crystal & system & method & remark & O 1s XPS binding energy shift vs. the mean over O atoms in the defect-free film [eV] \\
\hline
amorphous In-Ga-Zn-O (In:Ga:Zn = 10:1:1) & O atom (of a hydroxyl; neighbours In at 2.15 Å (which has 5 O), In at 2.16 Å (5 O), In at 2.33 Å (6 O); H at 0.968 Å; 0.97 Å from the defect) at interstitial H (charge +1; as a hydroxyl; nearest metals In at 2.7 Å, In at 2.7 Å, In at 2.9 Å, Zn at 3.1 Å and In at 3.1 Å) & r2SCAN ΔSCF & a learned potential made the glass; without the cell's charged background, about 0.2 eV higher per unit of positive charge & 1.99 \\